compound, symmetry, method, formation energy per atom [eV atom⁻¹]
ordered Ga0.2Al0.8N, #44, DFT-r2SCAN, -1.41